We ran r2SCAN meta-GGA on BaSr2FeO5 [Immm] (remark: doubtful) and found that its mean density of states in a window of roughly ±0.2 eV centred on EF is 0.298 states/eV per atom and its near-EF spin polarization is 99.97 %.
When a (101)-oriented slab of Au2In (~9 Å thick, outermost In replaced by Bi) is calculated with r2SCAN meta-GGA, the mean density of states in a window of roughly ±0.2 eV centred on EF is 0.371 states/eV per atom.